Calculated properties

crystal & symmetry & theory & result \\
\hline
orthorhombic ordered Ta$_{0.75}$Nb$_{0.25}$Pt & Fmm2, No. 42 & r2SCAN meta-GGA & density of states within about 0.4 eV of the Fermi level 0.736 states/eV per atom; highest zone-centre vibration of the computed cell 223.2 cm⁻¹; energy of mixing from NbPt and TaPt in the Pmma structure -2.421 meV/atom \\
tetragonal Nb$_4$CuAg intermetallic & P4mm, No. 99 & DFT-LDA & density of states within about 0.4 eV of the Fermi level 0.819 states/eV per atom \\
orthorhombic Ag$_2$HgSnSe$_2$Te$_2$ & Fmm2, No. 42 & LAK & density of states within about 0.4 eV of the Fermi level 0.106 states/eV per atom \\
cubic Ba$_3$InN (barium indium nitride) & Pm$\bar{3}$m, No. 221 & DFT-LDA & density of states within about 0.4 eV of the Fermi level 1.229 states/eV per atom; highest zone-centre vibration of the computed cell 318.7 cm⁻¹ \\